Simulation summary

With r²SCAN, we obtain for SrMg2Ag in Cmcm an imaginary part of the interband dielectric function at 3 eV of 3.8 and an imaginary part of the interband dielectric function at 5 eV of 1.5.
Calculations on Ni2 Ti2 Zr1 in P4/mbm, No. 127 with r²SCAN yield an imaginary part of the interband dielectric function at 3 eV of 19 and an imaginary part of the interband dielectric function at 5 eV of 8.3.
With r²SCAN, we obtain for CaCu2AgAl2 in Cmmm an imaginary part of the interband dielectric function at 0.5 eV of 47, an imaginary part of the interband dielectric function at 0.75 eV of 45, an imaginary part of the interband dielectric function at 1 eV of 30, an imaginary part of the interband dielectric function at 1.25 eV of 24, an imaginary part of the interband dielectric function at 1.5 eV of 16 and an imaginary part of the interband dielectric function at 2 eV of 11.
Calculations on Ni5Zn2Ge in I4/mmm with r²SCAN yield an imaginary part of the interband dielectric function at 0.5 eV of 39, an imaginary part of the interband dielectric function at 0.75 eV of 41, an imaginary part of the interband dielectric function at 1 eV of 38, an imaginary part of the interband dielectric function at 1.25 eV of 43, an imaginary part of the interband dielectric function at 1.5 eV of 31 and an imaginary part of the interband dielectric function at 2 eV of 15.
With r²SCAN, we obtain for Ge1 Rh5 Si2 in Pbam, No. 55 an imaginary part of the interband dielectric function at 3 eV of 14 and an imaginary part of the interband dielectric function at 5 eV of 8.4.
With r²SCAN, we obtain for Dy2 In16 Pt7 in Cmmm, No. 65 an imaginary part of the interband dielectric function at 3 eV of 13 and an imaginary part of the interband dielectric function at 5 eV of 5.9.
Calculations on MgIr2Al in P4/mmm with r²SCAN yield an imaginary part of the interband dielectric function at 3 eV of 11 and an imaginary part of the interband dielectric function at 5 eV of 6.2.
Calculations on HfNiCuAl in P63mc with r²SCAN yield an imaginary part of the interband dielectric function at 0.5 eV of 32, an imaginary part of the interband dielectric function at 0.75 eV of 37, an imaginary part of the interband dielectric function at 1 eV of 29, an imaginary part of the interband dielectric function at 1.25 eV of 20, an imaginary part of the interband dielectric function at 1.5 eV of 16 and an imaginary part of the interband dielectric function at 2 eV of 16.
Calculations on Ni1 Sc1 Si1 in Pnma, No. 62 with r²SCAN yield an imaginary part of the interband dielectric function at 0.5 eV of 56, an imaginary part of the interband dielectric function at 0.75 eV of 25, an imaginary part of the interband dielectric function at 1 eV of 22, an imaginary part of the interband dielectric function at 1.25 eV of 21, an imaginary part of the interband dielectric function at 1.5 eV of 16 and an imaginary part of the interband dielectric function at 2 eV of 19.
With r²SCAN, we obtain for Au3 La2 Si3 in Pmmn, No. 59 an imaginary part of the interband dielectric function at 3 eV of 12 and an imaginary part of the interband dielectric function at 5 eV of 9.1.
Calculations on Ag1 Si3 Y2 in Imm2, No. 44 with r²SCAN yield an imaginary part of the interband dielectric function at 3 eV of 15 and an imaginary part of the interband dielectric function at 5 eV of 8.8.
With r²SCAN, we obtain for As1 C2 Ga1 Ta4 in P-6m2, No. 187 an imaginary part of the interband dielectric function at 0.5 eV of 56, an imaginary part of the interband dielectric function at 0.75 eV of 51, an imaginary part of the interband dielectric function at 1 eV of 33, an imaginary part of the interband dielectric function at 1.25 eV of 28, an imaginary part of the interband dielectric function at 1.5 eV of 20 and an imaginary part of the interband dielectric function at 2 eV of 20.
With r²SCAN, we obtain for Sr2Ag4AlSn3 in P-4m2 an imaginary part of the interband dielectric function at 3 eV of 9.4 and an imaginary part of the interband dielectric function at 5 eV of 5.1.
Calculations on Mg1 Rh6 Ti5 in Immm, No. 71 with r²SCAN yield an imaginary part of the interband dielectric function at 3 eV of 23 and an imaginary part of the interband dielectric function at 5 eV of 12.
With r²SCAN, we obtain for As2 Ca4 N1 in I4/mmm, No. 139 an imaginary part of the interband dielectric function at 3 eV of 1.2 and an imaginary part of the interband dielectric function at 5 eV of 7.6.
Calculations on Ca2 Cu3 Ni1 Sn4 in P-4m2, No. 115 with r²SCAN yield an imaginary part of the interband dielectric function at 0.5 eV of 63, an imaginary part of the interband dielectric function at 0.75 eV of 39, an imaginary part of the interband dielectric function at 1 eV of 20, an imaginary part of the interband dielectric function at 1.25 eV of 30, an imaginary part of the interband dielectric function at 1.5 eV of 18 and an imaginary part of the interband dielectric function at 2 eV of 9.1.
Calculations on ordered In<sub>3.75</sub>Ga<sub>0.25</sub>Bi in P4/mmm, No. 123 with r2SCAN+rVV10 yield an imaginary part of the interband dielectric function at 0.5 eV of 200, an imaginary part of the interband dielectric function at 0.75 eV of 98, an imaginary part of the interband dielectric function at 1 eV of 72, an imaginary part of the interband dielectric function at 1.25 eV of 49, an imaginary part of the interband dielectric function at 1.5 eV of 37 and an imaginary part of the interband dielectric function at 2 eV of 24.
With r²SCAN, we obtain for Co1 Ni4 Zn1 in P4/mmm, No. 123 an imaginary part of the interband dielectric function at 3 eV of 11 and an imaginary part of the interband dielectric function at 5 eV of 6.0.
Calculations on Ag1 As3 La2 Pt4 in P-4m2, No. 115 with r²SCAN yield an imaginary part of the interband dielectric function at 0.5 eV of 72, an imaginary part of the interband dielectric function at 0.75 eV of 24, an imaginary part of the interband dielectric function at 1 eV of 20, an imaginary part of the interband dielectric function at 1.25 eV of 17, an imaginary part of the interband dielectric function at 1.5 eV of 16 and an imaginary part of the interband dielectric function at 2 eV of 15.
Calculations on Hf6 Mo1 Sb2 in P-62m, No. 189 with r²SCAN yield an imaginary part of the interband dielectric function at 3 eV of 15 and an imaginary part of the interband dielectric function at 5 eV of 10.
Calculations on Sn3 Sr1 in P4mm, No. 99 with r²SCAN yield an imaginary part of the interband dielectric function at 3 eV of 11 and an imaginary part of the interband dielectric function at 5 eV of 5.1.
Calculations on Os3 Re1 in P6<sub>3</sub>/mmc, No. 194 with r²SCAN yield an imaginary part of the interband dielectric function at 0.5 eV of 161, an imaginary part of the interband dielectric function at 0.75 eV of 51, an imaginary part of the interband dielectric function at 1 eV of 27, an imaginary part of the interband dielectric function at 1.25 eV of 22, an imaginary part of the interband dielectric function at 1.5 eV of 16 and an imaginary part of the interband dielectric function at 2 eV of 14.
Calculations on Cu1 Ir5 Ti6 in Cmmm, No. 65 with r²SCAN yield an imaginary part of the interband dielectric function at 0.5 eV of 60, an imaginary part of the interband dielectric function at 0.75 eV of 41, an imaginary part of the interband dielectric function at 1 eV of 30, an imaginary part of the interband dielectric function at 1.25 eV of 32, an imaginary part of the interband dielectric function at 1.5 eV of 27 and an imaginary part of the interband dielectric function at 2 eV of 20.
With r²SCAN, we obtain for LaRhPdSbAs in P4/nmm an imaginary part of the interband dielectric function at 3 eV of 10 and an imaginary part of the interband dielectric function at 5 eV of 8.2.